Calculated properties

## GaN (0001) face bearing H₂O on one in four first-layer Ga atoms and OH on all the others, once it has adsorbed 1.0 HCl/nm², 1.05 nm² cell
r2SCAN+rVV10 results
remark: the polar slab has an unscreened field; the starting surface has a lower form
avg. Bader partial charge, added H on 1 O: 0.63 e
d(H-O), mean for added H bonded to 1 O: 0.986 Å

## clean Ru(0001) single-crystal surface, ordered monolayer of the carboxylic acid C13H10O2 (R-COOH → RCOO* + ½ H2, R = biphenyl-4-yl), 3.17 molecules per nm², 1 per cell
r2SCAN+rVV10 on rev-vdW-DF2 geometries results
remark: not checked against measurements
energy of reaction per attached molecule starting from the unfunctionalised substrate and the gas (negative if downhill): -2.05 eV
φ (uncoated substrate): 5.17 eV

## RuAl [Pm3̄m], ledge along [011] on the (100) surface terminated by the Al layer, unreconstructed, one layer high, from the vicinal (3 -1 1) surface with terraces 6.3 Å wide, lowest-energy edge termination in PBEsol at midway chemical potentials, whose least coordinated atom is Al with 6 neighbours, stoichiometric, mean over the Ru atoms with 13 neighbours within 3.09 Å
GGA-PBEsol results
atomic shift from the bulk-truncated position perpendicular to the vicinal plane (positive toward the vacuum): 0.04 Å
mean signed deviation of bond lengths from their bulk values: -0.2 %
centroid of the occupied d-projected DOS with respect to EF: -2.21 eV

## α-SnO [P4/nmm], Alᵢ
DD-RSH-CAM results
remark: this charge state isn't settled
nearest-neighbor Al-O distance (charge state +1): 1.85 Å

## amorphous InGaZnO_x (In/Ga/Zn molar ratio 1/3/6), Zn atom (bonded to 3 O and 1 H; to 4 O without the defect; 1.78 Å from the defect) at an O vacancy holding two H (charge 0; as two H on metals; the missing O was bonded to 1 In, 1 Ga and 2 Zn; nearest metals Ga at 1.8 Å, Zn at 1.8 Å, Zn at 2.5 Å, In at 2.9 Å and Zn at 3.5 Å)
r²SCAN results
remark: such values missed their lab check; a learned potential made the glass; includes a lasting rearrangement of the glass
⁶⁷Zn C_Q: 25.4 MHz
asymmetry parameter η of the electric field gradient tensor: 0.46

## TiF on the Si-terminated C49-TiSi₂(021) surface (a < c < b)
rev-vdW-DF2 results
net Bader charge of the adsorbate: 0.70 e
change in work function due to adsorption of one adsorbate per 1.36 nm²: 0.25 eV
highest adsorbate normal-mode frequency (harmonic approximation): 686 cm⁻¹

## C₂H₂_ads → CHC_ads + H_ads on silicon-terminated tetragonal WSi₂(112)
r2SCAN+rVV10//rev-vdW-DF2 results
remark: the same calculation in rev-vdW-DF2 missed its lab check
activation barrier relative to the adsorbed reactant: 0.96 eV
transition-state energy relative to the gas-phase reactant: -1.60 eV

## aqueous equilibrium HI ⇌ I⁻ + H⁺
PBE0-D3(BJ)/SMD//B3LYP-D4 with no outer waters and a literature proton hydration energy results
remark: the same calculation in ωB97M-V/SMD missed its lab check; the method's mean absolute error on like measurements is 3.8 log units
negative base-10 logarithm of the acid dissociation constant at 25 °C: -7.2